free-standing (101)-cut membrane of rutile-structured TiO₂ (P42/mnm) comprising 6 cationic layers, 2×1 cell, 1 × (O → 2 Cl) on each face, 50 Å² cell
functional: r²SCAN+rVV10
remark: not checked against measurements
mean bond length of Cl bound to 1 cation (at the surface): 2.24 Å
mean Bader charge of Cl bound to 1 cation (at the surface): -0.56 e
mean bond length of Cl bound to 2 cations (at the surface): 2.56 Å
mean Bader charge of Cl bound to 2 cations (at the surface): -0.65 e
mean bond length of O bound to 2 cations (at the surface): 1.82 Å
mean Bader charge of O bound to 2 cations (at the surface): -1.06 e

a free-standing (0001) film of 6 cation layers cut from wurtzite (P63mc) GaN, 2×2 cell, with 4 × (Cl⁻ added on the positive face and H⁺ added on the negative face) per 35 Å² cell
functional: r²SCAN+rVV10
remark: not checked against measurements; the relaxation didn't fully converge
mean bond length of Cl bound to 1 cation (at the polarization's positive face): 2.15 Å
mean Bader charge of Cl bound to 1 cation (at the polarization's positive face): -0.46 e
mean bond length of N bound to 4 cations (at the polarization's positive face): 1.95 Å
mean Bader charge of N bound to 4 cations (at the polarization's positive face): -1.60 e

free-standing (101)-cut membrane of rutile-structured GeO₂ (P42/mnm) comprising 6 cationic layers, 2×1 cell, 1 × (O → 2 Cl) on each face, 46 Å² cell
functional: r²SCAN+rVV10
remark: not checked against measurements
mean bond length of Cl bound to 1 cation (at the face with the lower vacuum level): 2.15 Å
mean Bader charge of Cl bound to 1 cation (at the face with the lower vacuum level): -0.47 e
mean bond length of O bound to 2 cations (at the face with the lower vacuum level): 1.79 Å
mean Bader charge of O bound to 2 cations (at the face with the lower vacuum level): -1.21 e
mean bond length of O bound to 3 cations (at the face with the lower vacuum level): 1.93 Å
mean Bader charge of O bound to 3 cations (at the face with the lower vacuum level): -1.27 e